DFT results

L12 Ni3In | LDA (remark: doubtful: the average over energy may be far from the value at the Fermi level itself, and can even change the other way) | DOS spin polarization near EF: -27.84 %
L12 TiPt3 (Pm-3m), Cr substituting for Ti, 1 in 8 | LDA | DOS spin polarization near EF: 27.13 % | cell spin magnetic moment: 3.783 μB | largest single-site spin moment (m_max): 3.131 μB
ordered Mn2Ga0.5Al0.5(100) slab (Cmmm, No. 65), 5.8 Å film | HISS (remark: doubtful) | DOS spin polarization near EF: 21.10 %
La3TiAlS7 (P63), Br substituting for S (site 3 of 3), 1 in 14 | OFR2 (remark: doubtful) | DOS spin polarization near EF: 34.08 %